Simulation summary

formula	case	theory	remark	result
clean (111) facet of Pt	MoO2Cl2 adsorbed on a full inhibitor layer of butanal (bound by butanal → C4H7O* + ½ H2; 5.4 per nm²), less one molecule per cell,, 1.67 nm² cell	transition-state theory on optB88-vdW//r2SCAN+rVV10	not checked against measurements; it binds more strongly between the inhibitors; rates may be too high at low temperature; the reference layer relaxed to a lower form; with estimated vibrations	250 °C rate constant for desorption as the intact molecule, as log10(k/s⁻¹) 12.9
(0001) surface of wurtzite CoO bearing 5.7 bridging OH groups per square nanometre, representing cobalt native oxide	tricarbonyl(trimethylenemethane)ruthenium adsorbed on a full inhibitor layer of 3-hexyne (bound by hexyne + H* → C6H11*; 2.8 per nm²), 1.40 nm² cell	transition-state theory on optB88-vdW//r2SCAN+rVV10	not checked against measurements; this method nearly closes the oxide's gap; with estimated vibrations	150 °C rate constant for desorption as the intact molecule, as log10(k/s⁻¹) 12.8